With hybrid DFT (HSE06), we obtain for a (100) slab of RhGa$_{3}$ (space group #136) (9.7-Å-thick slab) (remark: doubtful: it includes the strain energy of another functional's geometry) a specific surface energy of 1.5 J/m².